DFT results

* Hf5Ru6Sb [Immm]: DFT (r2SCAN) mean Bader charge (Hf) 1.59 e, mean Bader charge (Ru) -1.33 e, mean Bader charge (Sb) 0.02 e
* rhombohedral CuPd3Te6 [R3, No. 146]: DFT (r2SCAN) shear modulus 16.6 GPa, Young's modulus 46.5 GPa, Poisson ratio 0.40, density 7.74 g/cm³, hydrostatic bulk modulus 73.6 GPa, universal anisotropy index 1.3
* rhombohedral Bi2MnPdO6 [R3, No. 146]: r²SCAN+U nearest neighbours (Pd–O) 2.03 Å, nearest neighbours (Mn–O) 2.04 Å, nearest neighbours (Bi–O) 2.31 Å
* Ca2CuSi3 [Fmmm]: DFT (r2SCAN) interband ε2 (3 eV) 12, interband ε2 (5 eV) 7.3